With SevenNet-l3i5 (machine-learned potential), we obtain for Hg2 Pt3 [P$\bar{3}$m1] an elastic tensor component C$_{44}$ of 17.59 GPa, a Hill-averaged Poisson ratio of 0.424, a longitudinal sound speed in the polycrystalline material of 3.137 km/s, a transverse acoustic velocity v$_{T}$ in polycrystalline form of 1.140 km/s and a Debye characteristic temperature from elastic data of 147.5 K. Calculations on Ge1 Mg2 Pt4 Zr1 [P4/mmm] with SevenNet-0 (machine-learned potential) (remark: doubtful: the cell is unstable against strain in DFT) yield an elastic tensor component C$_{44}$ of 37.41 GPa, a Hill-averaged Poisson ratio of 0.440, a longitudinal sound speed in the polycrystalline material of 3.877 km/s, a transverse acoustic velocity v$_{T}$ in polycrystalline form of 1.273 km/s and a Debye characteristic temperature from elastic data of 169.2 K. With PET-OMat-S (machine-learned potential), we obtain for Ag1 La1 Sc1 Y1 [P4mm] an elastic tensor component C$_{44}$ of 30.53 GPa, a Hill-averaged Poisson ratio of 0.289, a longitudinal sound speed in the polycrystalline material of 3.282 km/s, a transverse acoustic velocity v$_{T}$ in polycrystalline form of 1.788 km/s and a Debye characteristic temperature from elastic data of 197.1 K. With PET-OMat-S (machine-learned potential), we obtain for B2 N1 P1 [P$\bar{4}$m2] an elastic tensor component C$_{44}$ of 212.3 GPa, a Hill-averaged Poisson ratio of 0.159, an estimated Vickers hardness (empirical correlation) of 29.36 GPa, a longitudinal sound speed in the polycrystalline material of 12.24 km/s, a transverse acoustic velocity v$_{T}$ in polycrystalline form of 7.793 km/s and a Debye characteristic temperature from elastic data of 1243 K. With SOGGA, we obtain for OsPdAs [F-43m] an elastic tensor component C$_{44}$ of 72.57 GPa, a Hill-averaged Poisson ratio of 0.334, a longitudinal sound speed in the polycrystalline material of 5.142 km/s, a transverse acoustic velocity v$_{T}$ in polycrystalline form of 2.569 km/s and a Debye characteristic temperature from elastic data of 343.4 K. With PET-OMAD-S (machine-learned potential), we obtain for Cd1 Pd2 Ti1 [P4/mmm] (remark: doubtful: the cell is unstable against strain in DFT) an elastic tensor component C$_{44}$ of 66.87 GPa and a Hill-averaged Poisson ratio of 0.403. With SevenNet-l3i5 (machine-learned potential), we obtain for ZrTaC [R3m] an elastic tensor component C$_{44}$ of 39.28 GPa, a Hill-averaged Poisson ratio of 0.346, a longitudinal sound speed in the polycrystalline material of 4.998 km/s, a transverse acoustic velocity v$_{T}$ in polycrystalline form of 2.428 km/s and a Debye characteristic temperature from elastic data of 324.6 K. Calculations on Ag2 Ga2 La1 [I4/mmm] with PET-MAD-S 1.6 (machine-learned potential) yield an elastic tensor component C$_{44}$ of 43.05 GPa, a Hill-averaged Poisson ratio of 0.335, a longitudinal sound speed in the polycrystalline material of 3.940 km/s, a transverse acoustic velocity v$_{T}$ in polycrystalline form of 1.964 km/s and a Debye characteristic temperature from elastic data of 238.9 K. Calculations on ScInN2 [P4/nmm] with MACE-MPA-0+D3(BJ) (machine-learned potential) yield an elastic tensor component C$_{44}$ of 117.3 GPa, a Hill-averaged Poisson ratio of 0.244, a longitudinal sound speed in the polycrystalline material of 7.109 km/s, a transverse acoustic velocity v$_{T}$ in polycrystalline form of 4.135 km/s and a Debye characteristic temperature from elastic data of 597.3 K. Calculations on In2LuAlS6 [R3] with MACE-MPA-0 (machine-learned potential) yield an elastic tensor component C$_{44}$ of 29.65 GPa, a Hill-averaged Poisson ratio of 0.327, a longitudinal sound speed in the polycrystalline material of 4.937 km/s, a transverse acoustic velocity v$_{T}$ in polycrystalline form of 2.501 km/s and a Debye characteristic temperature from elastic data of 300.3 K. Calculations on TaNbCo3Ni [R3m] with SevenNet-l3i5 (machine-learned potential) yield an elastic tensor component C$_{44}$ of 67.75 GPa, a Hill-averaged Poisson ratio of 0.352, a longitudinal sound speed in the polycrystalline material of 5.554 km/s, a transverse acoustic velocity v$_{T}$ in polycrystalline form of 2.656 km/s and a Debye characteristic temperature from elastic data of 380.5 K. With PET-MAD-S 1.6 (machine-learned potential), we obtain for Al2 Pt1 Ru3 Ti2 [I$\bar{4}$m2] an elastic tensor component C$_{44}$ of 101.5 GPa, a Hill-averaged Poisson ratio of 0.261, a longitudinal sound speed in the polycrystalline material of 5.989 km/s, a transverse acoustic velocity v$_{T}$ in polycrystalline form of 3.406 km/s and a Debye characteristic temperature from elastic data of 467.3 K. With PET-MAD-S 1.6 (machine-learned potential), we obtain for Al6 As3 P2 Sb1 [P3m1] an elastic tensor component C$_{44}$ of 32.36 GPa, a Hill-averaged Poisson ratio of 0.263, an estimated Vickers hardness (empirical correlation) of 5.820 GPa, a longitudinal sound speed in the polycrystalline material of 5.929 km/s, a transverse acoustic velocity v$_{T}$ in polycrystalline form of 3.361 km/s and a Debye characteristic temperature from elastic data of 390.5 K. Calculations on F5 K2 Sc1 [P4/mmm] with PET-MAD-S 1.6 (machine-learned potential) yield an elastic tensor component C$_{44}$ of 1.17 GPa and a Hill-averaged Poisson ratio of 0.352. With GGA-PBEsol, we obtain for Al1 In1 Pd2 [Fm$\bar{3}$m] an elastic tensor component C$_{44}$ of 45.36 GPa, a Drude ħω_p (rms average over x, y and z) of 8.046 eV, a ρ × λ (directional average) of 8.459 10⁻¹⁶ Ω m², a Hill-averaged Poisson ratio of 0.407, a longitudinal sound speed in the polycrystalline material of 4.557 km/s and a transverse acoustic velocity v$_{T}$ in polycrystalline form of 1.806 km/s. With MACE-MPA-0 (machine-learned potential), we obtain for Zr4PtAg [P4/mmm] an elastic tensor component C$_{44}$ of 78.85 GPa, a Hill-averaged Poisson ratio of 0.326, a longitudinal sound speed in the polycrystalline material of 4.519 km/s, a transverse acoustic velocity v$_{T}$ in polycrystalline form of 2.295 km/s and a Debye characteristic temperature from elastic data of 279.3 K. With PET-OMat-S (machine-learned potential), we obtain for Al2 S8 Zn5 [I$\bar{4}$m2] an elastic tensor component C$_{44}$ of 43.81 GPa, a Hill-averaged Poisson ratio of 0.269, a longitudinal sound speed in the polycrystalline material of 5.367 km/s, a transverse acoustic velocity v$_{T}$ in polycrystalline form of 3.015 km/s and a Debye characteristic temperature from elastic data of 364.4 K. Calculations on Al3 B1 N2 P2 [P$\bar{4}$m2] with PET-OMAD-S (machine-learned potential) yield an elastic tensor component C$_{44}$ of 105.3 GPa, a Hill-averaged Poisson ratio of 0.286, an estimated Vickers hardness (empirical correlation) of 11.00 GPa, a longitudinal sound speed in the polycrystalline material of 9.087 km/s, a transverse acoustic velocity v$_{T}$ in polycrystalline form of 4.974 km/s and a Debye characteristic temperature from elastic data of 705.8 K. Calculations on RbKSeS [P3m1] with MACE-MPA-0 (machine-learned potential) yield an elastic tensor component C$_{44}$ of 7.38 GPa, a Hill-averaged Poisson ratio of 0.271, a longitudinal sound speed in the polycrystalline material of 3.115 km/s, a transverse acoustic velocity v$_{T}$ in polycrystalline form of 1.746 km/s and a Debye characteristic temperature from elastic data of 175.2 K. Calculations on ZnGeIn4O8 [R3m] with GGA-PBEsol yield an elastic tensor component C$_{44}$ of 42.55 GPa, a Hill-averaged Poisson ratio of 0.348, a longitudinal sound speed in the polycrystalline material of 5.495 km/s, a transverse acoustic velocity v$_{T}$ in polycrystalline form of 2.653 km/s and a Debye characteristic temperature from elastic data of 375.8 K. With PET-MAD-S 1.6 (machine-learned potential), we obtain for Lu1 Sc1 Se2 [R$\bar{3}$m] an elastic tensor component C$_{44}$ of 66.95 GPa, a Hill-averaged Poisson ratio of 0.297, a longitudinal sound speed in the polycrystalline material of 4.345 km/s, a transverse acoustic velocity v$_{T}$ in polycrystalline form of 2.335 km/s and a Debye characteristic temperature from elastic data of 280.2 K. Calculations on Rh1 Sn2 [Fm$\bar{3}$m] with vdW-DF2 yield an elastic tensor component C$_{44}$ of 17.12 GPa, a Hill-averaged Poisson ratio of 0.363, a longitudinal sound speed in the polycrystalline material of 3.489 km/s, a transverse acoustic velocity v$_{T}$ in polycrystalline form of 1.615 km/s and a Debye characteristic temperature from elastic data of 186.3 K. With PET-OMat-S (machine-learned potential), we obtain for Hf1 Mo1 Ni6 [P$\bar{6}$m2] an elastic tensor component C$_{44}$ of 69.20 GPa, a Hill-averaged Poisson ratio of 0.320, a longitudinal sound speed in the polycrystalline material of 5.453 km/s, a transverse acoustic velocity v$_{T}$ in polycrystalline form of 2.804 km/s and a Debye characteristic temperature from elastic data of 405.2 K. Calculations on Pb2GeSi5 [P3m1] with PET-OMat-S (machine-learned potential) yield an elastic tensor component C$_{44}$ of 28.05 GPa, a Hill-averaged Poisson ratio of 0.263, a longitudinal sound speed in the polycrystalline material of 4.362 km/s, a transverse acoustic velocity v$_{T}$ in polycrystalline form of 2.474 km/s and a Debye characteristic temperature from elastic data of 277.7 K. Calculations on Au1 Ca1 P1 Sr1 [F$\bar{4}$3m] with BEEF-vdW yield an elastic tensor component C$_{44}$ of 12.55 GPa, a Hill-averaged Poisson ratio of 0.288, a longitudinal sound speed in the polycrystalline material of 3.594 km/s, a transverse acoustic velocity v$_{T}$ in polycrystalline form of 1.959 km/s and a Debye characteristic temperature from elastic data of 220.9 K. Calculations on Cs2 Li2 Se1 Te1 [P4mm] with PET-OMAD-S (machine-learned potential) yield an elastic tensor component C$_{44}$ of 10.85 GPa, a Hill-averaged Poisson ratio of 0.231, a longitudinal sound speed in the polycrystalline material of 2.816 km/s, a transverse acoustic velocity v$_{T}$ in polycrystalline form of 1.666 km/s and a Debye characteristic temperature from elastic data of 175.3 K. Calculations on GaB2N2P [I-4m2] with PET-OMat-S (machine-learned potential) yield an elastic tensor component C$_{44}$ of 173.2 GPa, a Hill-averaged Poisson ratio of 0.188, an estimated Vickers hardness (empirical correlation) of 22.88 GPa, a longitudinal sound speed in the polycrystalline material of 9.606 km/s, a transverse acoustic velocity v$_{T}$ in polycrystalline form of 5.956 km/s and a Debye characteristic temperature from elastic data of 915.5 K. With PET-OMat-S (machine-learned potential), we obtain for Mg2 S1 Te6 Zn5 [R3m] an elastic tensor component C$_{44}$ of 15.58 GPa, a Hill-averaged Poisson ratio of 0.312, a longitudinal sound speed in the polycrystalline material of 3.664 km/s, a transverse acoustic velocity v$_{T}$ in polycrystalline form of 1.916 km/s and a Debye characteristic temperature from elastic data of 206.6 K. With PET-MAD-S 1.6 (machine-learned potential), we obtain for Al1 As1 In4 Sb4 [R3m] an elastic tensor component C$_{44}$ of 21.14 GPa, a Hill-averaged Poisson ratio of 0.290, an estimated Vickers hardness (empirical correlation) of 3.453 GPa, a longitudinal sound speed in the polycrystalline material of 3.794 km/s, a transverse acoustic velocity v$_{T}$ in polycrystalline form of 2.064 km/s and a Debye characteristic temperature from elastic data of 215.0 K. Calculations on Al1 Ta2 Zn1 [I4/mmm] with SevenNet-l3i5 (machine-learned potential) yield an elastic tensor component C$_{44}$ of 65.78 GPa and a Hill-averaged Poisson ratio of 0.402. With GGA-PBEsol, we obtain for Ca2 Mn1 O3 [P$\bar{3}$m1] an elastic tensor component C$_{44}$ of 55.00 GPa, a largest on-site spin moment of 4.323 Bohr magnetons, a Hill-averaged Poisson ratio of 0.313, a longitudinal sound speed in the polycrystalline material of 7.079 km/s, a transverse acoustic velocity v$_{T}$ in polycrystalline form of 3.691 km/s and a Debye characteristic temperature from elastic data of 530.2 K. Calculations on Ga3 Ge2 Ni1 Sc3 [P$\bar{6}$2m] with SevenNet-0 (machine-learned potential) yield an elastic tensor component C$_{44}$ of 27.53 GPa, a Hill-averaged Poisson ratio of 0.381, a longitudinal sound speed in the polycrystalline material of 4.545 km/s, a transverse acoustic velocity v$_{T}$ in polycrystalline form of 1.995 km/s and a Debye characteristic temperature from elastic data of 261.4 K.